First-principles data

[PBE] aluminum oxide (Al2O3), film with its surfaces parallel to the (100) planes, thickness of about 12 Å, with substitution of the outermost Al by Ga: calculated band gap = 3.54 eV
[PBE] AuCuSn2 intermetallic (No. 164): lowest optical phonon at the zone centre (negative if imaginary) = 75.91 cm⁻¹
[r²SCAN] TiCoBi intermetallic (No. 216), (110) surface, film thickness 8.4 Å: surface energy = 1.51 J/m2
[MACE-MPA-0 (machine-learned potential)] LaLuO3 (P3m1): volume = 14.7 Å³/atom